Computed values

When a neutral Mg vacancy (site 2 of 2) in Mg2Cd3ZnTe6 (Cm) (36-atom cell) is calculated with r2SCAN+D3(BJ)-ATM, the theoretical largest energy gap near the Fermi level is 1.748 eV and the theoretical HOMO-LUMO energy gap ΔEHL is 0.000 eV.
When Si3C2Sn (P3m1) is calculated with DFT (r2SCAN), the unit-cell parameter a is 3.475 angstrom and the length of lattice vector c is 17.51 angstrom.
We ran hybrid DFT (HSE06) on monoclinic Fe2RuOsP4 (Pm) (remark: doubtful) and found that its cell volume per atom is 12.2 Å³/atom.
We ran PBEsol+SOC on tetragonal AlZnFe2 (P4/mmm) and found that its DOS near EF (about ±0.4 eV) is 0.715 states/eV per atom, its largest on-site spin moment is 2.145 μ_B and its magnitude of the largest atomic orbital magnetic moment is 0.060 μ_B.